| formula | symmetry | functional | mean surface energy of the equilibrium shape [J/m²] | share of the equilibrium shape on its main form of face [%] | flatness of the equilibrium shape | elongation of the equilibrium shape | sphericity of the equilibrium shape | formation energy of a 5 nm particle [eV per atom] |
|---|---|---|---|---|---|---|---|---|
| NaZn4Ga | P-6m2 | r2SCAN+rVV10 | 0.84 | 48 | 1 | 1.24 | 0.95 | 0.080 |